Computed values

Crystal & Symmetry & Case & Method & Remark & Result \\
\hline
CdI2-type ZrTe$_2$ & - & +1% uniaxial strain along [11-20] & BEEF-vdW & - & DOS within ~0.2 eV of E$_F$ 0.292 states/eV per atom; average v$_F$ 4.044 10⁵ m/s; E$_{strained}$ − E$_{unstrained}$ 0.474 meV/atom; uniaxial stress σ (positive in tension) 0.549 GPa \\
Ca2BeN2 & I4/mmm & - & DFT (PBEsol) & - & lowest optical phonon frequency at Γ (imaginary shown as negative) 168.7 1/cm; mean κ$_{lat}$ (T = 300 K) 14.51 W m⁻¹ K⁻¹; in-plane (⊥ c) lattice thermal conductivity at room temperature 15.67 W m⁻¹ K⁻¹; lattice contribution to the c-axis thermal conductivity at room temperature 12.19 W m⁻¹ K⁻¹; directionally averaged lattice thermal conductivity at room temperature without isotope scattering 15.03 W m⁻¹ K⁻¹ \\
Au$_4$Se$_4$Br$_3$F & P1, triclinic & - & r2SCAN meta-GGA & - & formation energy -0.32 eV per atom \\
LaMnSi & P4/nmm & - & HSE06 hybrid DFT & doubtful; without LO-TO splitting & maximum zone-center phonon frequency (no LO-TO splitting) 252 1/cm \\